Simulation summary

| Compound | Space group | Case | Functional | Bond distance r_Si–O (bond with the largest elongation, shear strain 5.2%) [Å] | Bond distance r_Si–O (bond with the largest elongation, shear strain 6.1%) [Å] | Bond distance r_Si–O (bond with the largest elongation, shear strain 6.6%) [Å] |
|---|---|---|---|---|---|---|
| silica | P4_12_12 | α-cristobalite structure, in shear on (001) along [010], other stresses relaxed | DFT (r2SCAN) | 1.624 | 1.625 | 1.625 |